Formula & Space group & System & Method & Calculated min. direct gap [eV] \\
\hline
InB₃N₄ & Cm & ε_biax = -0.5% in the (001) plane & evGW@r2SCAN & 1.815 \\